Calculations on an ordered monolayer of the carboxylic acid C5H10O2 (R-COOH → RCOO* + H*, R = butyl, H* on a surface anion) on bare MgO(100) (4.55 molecules per nm², 2 per cell) with optB88-vdW on rev-vdW-DF2 geometries (remark: not checked against measurements) yield a ΔE_rxn per molecule (vs uncoated surface + gas, negative if favourable) of -1.99 eV.
Calculations on an ordered monolayer of the alcohol C12H26O (R-OH → RO* + ½ H2, R = dodecyl) on bare Ag(111) (5.56 molecules per nm², 2 per cell) with r²SCAN+rVV10 on rev-vdW-DF2 geometries (remark: not checked against measurements) yield a ΔE_rxn per molecule (vs uncoated surface + gas, negative if favourable) of -0.87 eV and a substrate workfunction (WF) before SAM deposition of 4.53 eV.
With optB88-vdW on rev-vdW-DF2 geometries, we obtain for an ordered monolayer of the silanetriol C6H8O3Si (O-H* + R-Si(OH)3 → O-Si(OH)2R* + H2O, R = phenyl) on hydroxylated rutile SnO2(110), with 4.7 terminal OH and 4.7 bridging OH per nm² (4.66 molecules per nm², 2 per cell) (remark: not checked against measurements; sensitive to the slab's thickness; the silanes aren't cross-linked; includes a rearrangement of the surface) a ΔE_rxn per molecule (vs uncoated surface + gas, negative if favourable) of -0.68 eV.
With optB88-vdW on rev-vdW-DF2 geometries, we obtain for an ordered monolayer of the aminosilane C10H17NSi (O-H* + R-SiMe2(NMe2) → O-SiMe2R* + HNMe2, R = phenyl) on α-Al₂O₃(11̄02), hydroxylated with 4.1 singly coordinated (terminal) OH and 4.1 bridging OH per nm² (2.74 molecules per nm², 2 per cell) (remark: not checked against measurements) a ΔE_rxn per molecule (vs uncoated surface + gas, negative if favourable) of -1.28 eV.